Simulation summary

Na2LiBiO4 in P-6m2, no. 187; r²SCAN (remark: doubtful: it includes the strain energy of another functional's geometry); formation energy -1.23 eV/atom